Calculated properties

formula, symmetry, system, method, result
HfSiO₄, "Cmmm, orthorhombic", "(010) surface, slab thickness = 16.4 Å", r2SCAN, γ_surf 1.5 J m⁻²
ordered In₀.₅Al₀.₅N, "R3m, rhombohedral", "(11-20) surface, slab thickness = 6.6 Å", PBEsol, mean NN distance 1.900 angstrom; distance between the top and bottom atomic planes of the slab 5.345 angstrom; minimum interatomic distance 1.809 angstrom